DFT results

| Compound | Space group | Theory | Incompressibility [GPa] |
|---|---|---|---|
| La₂HfTiO₇ | Imma | MACE-MPA-0 (machine-learned potential) | 179 |
| Zn₄SSeTe₂ | Pmm2 | Stillinger-Weber (force field) | 81 |